Formula & System & Theory & Remark & Initial-state chemical shift of the Ga 1s binding energy from its mean in the defect-free film [eV] & Defect-induced initial-state shift in the Ga 1s binding energy of the same atom [eV] \\
\hline
amorphous InGaZnO4 (cooled at 270 K/ps) & Ga atom (bonded to 4 O; 2.63 Å from the defect) at interstitial H (charge +1; as a hydroxyl; nearest metals Zn at 2.4 Å, Zn at 2.5 Å, Ga at 2.6 Å, In at 2.8 Å and Zn at 2.8 Å) & DFT-r2SCAN & not checked against measurements; a learned potential made the glass; includes a lasting rearrangement of the glass; without the cell's charged background, about 0.2 eV higher per unit of positive charge; with the core hole its sign may differ & -0.19 & -0.14 \\